Calculated properties

Formula; System; Method; Remark; Result
single Cl-for-O substitution in an amorphous oxide with cation composition In:Ga:Zn = 3:1:1; -; r2SCAN meta-GGA; "a learned potential made the glass; not checked against measurements"; σ(ΔE_rxn) over sites for filling V_O from ½Cl₂ (q = +2 → +1, EF = EC) 0.62 eV
amorphous In-Ga-O with In:Ga = 2:1; "Ga atom (bonded to 6 O; 3.42 Å from the defect) at an O vacancy (charge 0; the missing O was bonded to 2 In and 2 Ga; nearest metals Ga at 1.6 Å, Ga at 1.7 Å, In at 2.6 Å, In at 2.8 Å and Ga at 3.4 Å)"; r2SCAN meta-GGA; "not checked against measurements; a learned potential made the glass; includes a lasting rearrangement of the glass; with the core hole its sign may differ"; "initial-state Ga 1s core-level binding energy shift relative to the Ga average in the defect-free film -0.13 eV; Ga 1s binding energy shift in the initial-state approximation, relative to the same atom without the defect 0.17 eV"